Q: What does r2SCAN give for Ca2AuZn4Si3 (calcium gold zinc silicide) (P-4m2)?
A: The per-atom electron population of the occupied Au(5d) states is 9.7, the occupied Au 5d band center relative to the Fermi level is -5.07 eV, the per-atom electron population of the occupied Zn(3d) states is 10, the occupied Zn 3d band center relative to the Fermi level is -7.82 eV, the per-atom electron population of the occupied Si(3p) states is 4.0 and the occupied Si 3p band center relative to the Fermi level is -3.06 eV.

Q: What does r2SCAN give for Rb2K2V2O7 (C2/m)?
A: The per-atom electron population of the occupied O(2p) states is 4.9 and the mean energy of the filled oxygen 2p states measured from the valence band edge is -1.54 eV.

Task: estimate the r2SCAN result for Sc4Ta2Al3C3 (C2/c).
Answer: per-atom electron population of the occupied C(2p) states 3.4 and occupied C 2p band center relative to the Fermi level -3.19 eV

Q: What does r2SCAN give for Cu2NiPS4 (I-4)?
A: The per-atom electron population of the occupied Cu(3d) states is 9.7, the mean energy of the filled copper 3d states measured from the valence band edge is -2.59 eV, the per-atom electron population of the occupied Ni(3d) states is 8.8, the mean energy of the filled nickel 3d states measured from the valence band edge is -1.94 eV, the per-atom electron population of the occupied P(3p) states is 2.9 and the per-atom electron population of the occupied S(3p) states is 4.6.

Task: estimate the r2SCAN result for ScTaRh2Sb2 (Pmn21).
Answer: per-atom electron population of the occupied Sc(3d) states 1.8, mean energy of the filled scandium 3d states measured from the valence band edge -2.07 eV, per-atom electron population of the occupied Ta(5d) states 3.8, mean energy of the filled tantalum 5d states measured from the valence band edge -2.75 eV, per-atom electron population of the occupied Rh(4d) states 8.4 and mean energy of the filled rhodium 4d states measured from the valence band edge -3.18 eV

Task: estimate the r2SCAN result for intermetallic ScPdIn5 (P4/mmm).
Answer: per-atom electron population of the occupied Sc(3d) states 2.0, occupied Sc 3d band center relative to the Fermi level -1.94 eV, per-atom electron population of the occupied Pd(4d) states 9.3, occupied Pd 4d band center relative to the Fermi level -3.84 eV, per-atom electron population of the occupied In(5s) states 1.1 and occupied In 5s band center relative to the Fermi level -6.00 eV

Task: estimate the r2SCAN result for orthorhombic In2Mo3O12.
Answer: per-atom electron population of the occupied In(5s) states 0.5, mean energy of the filled indium 5s states measured from the valence band edge -5.26 eV, per-atom electron population of the occupied In(5p) states 0.6, mean energy of the filled indium 5p states measured from the valence band edge -3.52 eV, per-atom electron population of the occupied Mo(4d) states 3.4 and mean energy of the filled molybdenum 4d states measured from the valence band edge -3.33 eV

Q: What does r2SCAN give for intermetallic La2RhPd3Sn2 (P3m1)?
A: The per-atom electron population of the occupied Pd(4d) states is 9.3, the occupied Pd 4d band center relative to the Fermi level is -3.24 eV, the per-atom electron population of the occupied Sn(5s) states is 1.3, the occupied Sn 5s band center relative to the Fermi level is -7.93 eV, the per-atom electron population of the occupied Sn(5p) states is 2.7 and the occupied Sn 5p band center relative to the Fermi level is -2.90 eV.